Simulation summary

Calculations on the vapor-phase ligand metathesis of RuF5 with Al(C2H5)3 giving Ru(C2H5)F4 and Al(C2H5)2F with ωB97X-D3(BJ) yield a length of the first reactant's ruthenium–fluorine bond undergoing reaction of 1.83 Å, a BO_Mayer(Ru–F) of the reacting bond in reactant 1 of 0.89, a net charge on the Ru atom in reactant 1 by Hirshfeld partitioning of 1.02 e, a length of the reacting Al–C bond in the second reactant of 1.96 Å, a MBO of the reacting Al–C bond in reactant 2 of 1.03 and an aluminum partial charge in reactant 2 (Hirshfeld scheme) of 0.57 e.